Simulation summary

The reaction C2H5S* + H2 → EtSH + H* at a full inhibitor layer of ethanethiol (bound by EtSH → C2H5S* + ½ H2; 5.9 per nm²) on bare Mo(110) (1.54 nm² cell) was studied in r²SCAN+rVV10 (remark: this method missed its lab check on layers' densities and losses; a higher saddle may lie on the way; an unconfirmed saddle), where its ΔETS (vs. separated reactants) equals 0.76 eV and its max ΔE‡ from a minimum on the path equals 1.62 eV.
The reaction N-H* + Mo(NMe2)4 → N-Mo(NMe2)3* + HNMe2 (Mo(NMe2)4 = tetrakis(dimethylamido)molybdenum) at a full inhibitor layer of acetylacetone (enol) (bound by Hacac + NH2* → C5H7O2* + NH3; 3.4 per nm²), less one molecule per cell, on amorphous Si3N4 with surface densities of 4.3 NH2 and 4.3 NH per nm² (slab cell with a surface area of 1.16 nm²) was studied in HSE06-D3(BJ)//r²SCAN+rVV10 (remark: not checked against measurements; its edge-sharing tetrahedra may be unusually reactive; one patch of a glass that a learned potential made; the slab has a lower form), where its ΔETS (vs. separated reactants) equals 2.97 eV, its activation barrier from the adsorbed state equals 3.52 eV, its transition-state destabilization by the inhibitor (positive if raised), inhibited minus uninhibited surface at their respective best sites equals 3.17 eV and its overall reaction energy, separated reactants to separated products equals 1.03 eV.
The reaction Ru(acac)2(CO)2 → C12H13O6Ru* + H* (by C-H scission; Ru(acac)2(CO)2 = bis(acetylacetonato)dicarbonylruthenium) on pristine Ru(0001) (slab cell with a surface area of 1.57 nm²) was studied in rev-vdW-DF2//r²SCAN+rVV10 (remark: r2SCAN+rVV10 missed its lab check on barriers), where its ΔETS (vs. separated reactants) equals -2.73 eV.
The reaction O-H* + Ru(EtCp)2 → O-Ru(EtCp)* + EtCpH (Ru(EtCp)2 = bis(ethylcyclopentadienyl)ruthenium) at a full inhibitor layer of trimethoxy(phenyl)silane (bound by SiPh(OMe)3 + H* → SiC8H11O2* + CH4O; 2.1 per nm²) on amorphous SiO2 with 4.1 OH per nm² (1.45 nm² cell) was studied in HSE06-D3(BJ)//r²SCAN+rVV10 (remark: not checked against measurements; one patch of a glass that a learned potential made; the slab has a lower form), where its ΔETS (vs. separated reactants) equals 2.46 eV, its activation barrier from the adsorbed state equals 3.23 eV, its reaction energy from the separated reactants to the adsorbed products equals 1.67 eV and its overall reaction energy, separated reactants to separated products equals 1.99 eV.
Within r²SCAN+rVV10, the reaction [C3H7O]* + HfCp(NMe2)3 → NMe2* + [C3H7O]Hf(C5H5)(NMe2)2 (HfCp(NMe2)3 = (cyclopentadienyl)tris(dimethylamido)hafnium) at a full inhibitor layer of isopropanol (bound by iPrOH + OH* → C3H7O* + H2O; 5.0 per nm²) on amorphous HfO2 with 6.7 OH per nm² (1.19 nm² cell) (remark: not checked against measurements; from a constrained structure, not a true saddle; one patch of a glass that a learned potential made) is found to have a ΔETS (vs. separated reactants) of 4.13 eV and an activation barrier from the adsorbed state of 4.90 eV.
Within rev-vdW-DF2//r²SCAN+rVV10, the reaction HfCp(NMe2)3 → C11H22HfN3* + H* (by C-H scission; HfCp(NMe2)3 = (cyclopentadienyl)tris(dimethylamido)hafnium) at a full inhibitor layer of (dimethylamino)trimethylsilane (bound by SiMe3(NMe2) → SiC5H14N* + ½ H2; 2.0 per nm²) on pristine W(110) (slab cell with a surface area of 1.48 nm²) (remark: not checked against measurements; the inhibitors move aside, over an unknown barrier) is found to have a ΔETS (vs. separated reactants) of 0.74 eV, an activation barrier from the adsorbed state of 1.35 eV, a transition-state destabilization by the inhibitor (positive if raised), inhibited minus uninhibited surface at their respective best sites of 3.41 eV and a reaction energy from the separated reactants to the adsorbed products of -0.14 eV.
The reaction Ru(C6H6)(chd) → Ru(chd)* + C6H6* (Ru(C6H6)(chd) = (benzene)(1,3-cyclohexadiene)ruthenium) at a full inhibitor layer of acetic acid (bound by AcOH → C2H3O2* + ½ H2; 5.6 per nm²), less one molecule per cell, on bare TiN(100) (1.78 nm² cell) was studied in rev-vdW-DF2//r²SCAN+rVV10 (remark: not checked against measurements; from a constrained structure, not a true saddle), where its ΔETS (vs. separated reactants) equals -0.05 eV and its transition-state destabilization by the inhibitor (positive if raised), inhibited minus uninhibited surface at their respective best sites equals 0.64 eV.
The reaction O-H* + MoCl5 → O-MoCl4* + HCl at a full inhibitor layer of 1-octanethiol (bound by OctSH + OH* → C8H17S* + H2O; 4.5 per nm²) on amorphous Al2O3 with 7.2 OH/nm² (slab cell with a surface area of 1.11 nm²) was studied in optB88-vdW//r²SCAN+rVV10 (remark: not checked against measurements; a higher saddle may lie on the way; from a constrained structure, not a true saddle; one patch of a glass that a learned potential made; the slab has a lower form), where its ΔETS (vs. separated reactants) equals 1.97 eV, its activation barrier from the adsorbed state equals 2.65 eV and its transition-state destabilization by the inhibitor (positive if raised), inhibited minus uninhibited surface at their respective best sites equals 3.20 eV.
The reaction HfCl4 → HfCl3* + Cl* at a full inhibitor layer of (dimethylamino)trimethylsilane (bound by SiMe3(NMe2) → SiC5H14N* + ½ H2; 1.8 per nm²), less one molecule per cell, on pristine Pt(111) (slab cell with a surface area of 1.67 nm²) was studied in r²SCAN+rVV10 (remark: not checked against measurements; an unconfirmed saddle), where its ΔETS (vs. separated reactants) equals -2.10 eV, its activation barrier from the adsorbed state equals 0.48 eV and its transition-state destabilization by the inhibitor (positive if raised), inhibited minus uninhibited surface at their respective best sites equals -0.42 eV.
The reaction RuO4 → RuO3* + O* at a full inhibitor layer of 2,2,6,6-tetramethyl-3,5-heptanedione (enol) (bound by Hthd → C11H19O2* + ½ H2; 1.3 per nm²) on pristine Cu(111) (slab cell with a surface area of 1.48 nm²) was studied in r²SCAN+rVV10 (remark: not checked against measurements; from a constrained structure, not a true saddle; the inhibitors move aside, over an unknown barrier), where its ΔETS (vs. separated reactants) equals -3.48 eV, its activation barrier from the adsorbed state equals 0.61 eV and its transition-state destabilization by the inhibitor (positive if raised), inhibited minus uninhibited surface at their respective best sites equals -0.67 eV.